B3LYP-D4/C-PCM run on the aqueous cleavage of the Si-N bond of Si(OH)3-NHSiH3 (a cluster model of silicon nitride) by H3PO4, 1 further explicit water, etchant at 1 mol/L, associative path (remark: this method missed its lab check; ωB97M-V's Si-N barriers are far below those from measured etch rates) finished: rise in G at 25 °C evaluated between the same two points as the ωB97M-V barrier = 25.2 kJ/mol
r²SCAN on HSE06 geometries run on hexagonal GaN, defect pair of a substitutional As impurity at the N site and a substitutional Fe impurity at the Ga site, charge -1, spin 2, about C1 symmetry, nucleus: N with 4 Ga at 1.95 to 1.98 Å, 2.69 Å from the atom with the most spin (remark: in a test radical the isotropic part was over 25% off the all-electron value) finished: isotropic part of the nitrogen-14 hyperfine tensor = 5.64 MHz, nitrogen-14 anisotropic hyperfine parameter (A∥ − a)/2 = 0.46 MHz
r²SCAN+rVV10 run on a 2-atom Au cluster on bare RuO2(110), unreacted with the surface (remark: this method missed its lab check; the slab's magnetism may be an artefact) finished: energy of the heaped or upright form relative to the flat-lying form = 1.32 eV
r²SCAN+rVV10 run on Ni_W-V_Se defect pair in a free-standing 2H-WSe2 monolayer (remark: such values missed their lab check) finished: (0/+) level relative to the valence band maximum = 0.15 eV, (0/+) level's depth below the conduction band minimum = 1.55 eV, position of the +1/0 defect transition level relative to E_vac = -5.20 eV, (-/0) level relative to the valence band maximum = 1.12 eV, (-/0) level's depth below the conduction band minimum = 0.58 eV, position of the 0/-1 defect transition level relative to E_vac = -4.23 eV
r²SCAN molecular dynamics run on rearranged form of bare monoclinic ZrO2(001), recoil ejection of O from the surface, kick along the outward normal to the O atom, which has 2 O-Zr bonds to the surface and is outermost, 1.07 nm² cell at 0 K, one trajectory after a recoil of 10.22 eV finished: peak restoring force on O = 6.17 eV/Å, upward shift of the oxygen atom where the force is largest = 0.89 Å, outgoing angle θ_out measured from the normal as the O gets clear of the surface = 22 degrees, in-plane kinetic energy of O on leaving the surface = 0.09 eV, substrate kinetic energy as the oxygen atom escapes from the surface = 0.26 eV, max atomic displacement (slab atoms, at the time of O escape) = 0.25 Å
DFT (r2SCAN) run on amorphous In-Ga-Zn oxide (In:Ga:Zn = 1:3:6), Zn atom (bonded to 4 O at 1.94 to 1.95 Å), defect-free, quenched sample 6 (remark: such values missed their lab check; a learned potential made the glass) finished: ⁶⁷Zn NQCC (C_Q) = 14.7 MHz, quadrupolar asymmetry parameter ηQ = 0.43
r²SCAN+rVV10 on rev-vdW-DF2 geometries run on bare RuAl(110), ordered monolayer of the carboxylic acid C19H38O2 (R-COOH → RCOO* + ½ H2, R = octadecyl) (remark: not checked against measurements; r2SCAN+rVV10's magnetism here may be an artefact; a small difference, which magnifies errors) finished: incremental reaction energy per added molecule (3.19 → 3.99 nm⁻², negative if exothermic) = -3.0 eV, incremental reaction energy per added molecule (3.99 → 5.32 nm⁻², negative if exothermic) = -3.2 eV
HSE06 on r²SCAN geometries run on amorphous indium zinc oxide with an atomic In:Zn ratio of 1:1, Zn atom (bonded to 4 O at 1.90 to 2.03 Å) (the higher in coupling of 2 such), sample 5, generated by quenching, no defect introduced (remark: such values missed their lab check; a learned potential made the glass) finished: ⁶⁷Zn NQCC (C_Q) = 23.7 MHz
rev-vdW-DF2 run on bare Ir(111) surface, band of the skeletal bend at CH bonded to two C and Ir (mixed with the Ir-C stretch of CH bonded to two C and Ir; the 2nd highest in wavenumber of 4 such; one mode per cell) at the reacting site after the step RuCp2 → Ru(C5H5)* + C5H5*, simulation cell of 1.0 nm² (remark: such values missed their lab check in r2SCAN+rVV10; the product may have lower forms) finished: vibrational frequency in the harmonic approximation = 628 cm-1
harmonic transition-state theory on optB88-vdW//rev-vdW-DF2 run on reaction Ru(acac)3* → Ru(acac)2* + acac* on Ru(0001) precovered with 5.0 CH3 per nm², 1.59 nm² cell, acac: acetylacetonate (remark: the same calculation in rev-vdW-DF2 missed its lab check on clean surfaces' barriers; the barrier may be too high, as the path starts above the reactants' lowest state; a lower path may have been missed; may be too fast, as any rise to the separated fragments isn't counted) finished: log10 of the rate constant of the forward reaction in s⁻¹ at 200 °C = -4.4, log10 of the rate constant of the forward reaction in s⁻¹ at 300 °C = -1.0, log10 of the rate constant of the forward reaction in s⁻¹ at 400 °C = 1.4, log10 of the reactive uptake coefficient at 300 °C, excluding site blocking by the layer = -10.6
DFT (r2SCAN) run on amorphous Ga2O3, O atom (bonded to 3 Ga; 3.51 Å from the defect) at an O vacancy holding one H (charge +1; as H on metal; the missing O was bonded to 3 Ga; nearest metals Ga at 2.0 Å, Ga at 2.0 Å, Ga at 2.2 Å, Ga at 3.1 Å and Ga at 3.3 Å) (remark: such values missed their lab check; a learned potential made the glass) finished: ¹⁷O quadrupolar coupling constant C_Q = 6.08 MHz, quadrupolar asymmetry parameter ηQ = 0.33
DD-PBE0 on HSE06 geometries run on 4H-SiC (P63mc), B on Si's site next to Mg on Si's site, 4H polytype, charge -2, spin 1/2, on the quasi-cubic site of Si and the quasi-cubic site of Si, about C1 symmetry, nucleus: Si with 4 C at 1.87 to 1.91 Å, 1.88 Å from the atom with the most spin finished: N↑ − N↓ in the atom's Voronoi cell = 0.012 electrons
LAK on r²SCAN geometries run on amorphous gallium zinc oxide with an atomic Ga:Zn ratio of 1:2, Zn atom (bonded to 4 O; 3.97 Å from the defect) at an O vacancy holding one H (charge -1; as H on metal; the missing O was bonded to 1 Ga and 2 Zn; nearest metals Zn at 1.4 Å, Ga at 1.6 Å, Zn at 2.3 Å, Zn at 3.2 Å and Zn at 3.3 Å) (remark: such values missed their lab check; a learned potential made the glass; metals trap two of the electrons, and in HSE06 such forms are almost never as stable as charge +1) finished: ⁶⁷Zn NQCC (C_Q) = 21.7 MHz
hybrid DFT (HSE06) run on O vacancy in amorphous Al–Sn–Zn–O with a cation ratio Al:Sn:Zn of 1:2:4, average over sites (remark: a learned potential made the glass; probably too shallow; leaves out levels buried in the valence band, so may be too shallow) finished: ε_def − E_CBM (occupied Kohn-Sham level), q = 0 = -1.47 eV
hybrid DFT (HSE06) run on alpha-Al2O3, defect pair of a substitutional C impurity at the Al site and a substitutional Ca impurity at the Al site, most favourable atomic arrangement for each defect charge (remark: the supercell may bias an open shell's anisotropy; not checked against measurements) finished: ΔE_form at ε_vol = -1.5% (hydrostatic), q = -1, EF at VBM = 350 meV, ΔE_form at ε_vol = +1.5% (hydrostatic), q = -1, EF at VBM = -357 meV, strain-induced shift in formation energy under +2% in-plane biaxial strain on (001), q = -1, EF = E_VBM = -1145 meV, change in defect formation energy at -1% strain under uniaxial stress along [100] for charge state -1, most favorable orientation, Fermi level at the VBM = 109 meV, change in defect formation energy at +1% strain under uniaxial stress along [100] for charge state -1, most favorable orientation, Fermi level at the VBM = -289 meV
DFT (r2SCAN) run on a-InGaZnO4, O atom (bonded to 1 In and 3 Zn; 3.72 Å from the defect) at an O vacancy (charge +2; the missing O was bonded to 1 In, 1 Ga and 2 Zn; nearest metals Zn at 2.2 Å, Zn at 2.4 Å, Ga at 2.5 Å, In at 2.6 Å and Ga at 3.5 Å) (remark: not checked against measurements; a learned potential made the glass; without the cell's charged background, about 0.2 eV higher per unit of positive charge; with the core hole its sign may differ) finished: initial-state contribution to the O 1s binding energy shift from the average over O atoms in the defect-free film = 0.00 eV, O 1s binding energy shift in the initial-state approximation, relative to the same atom without the defect = 0.10 eV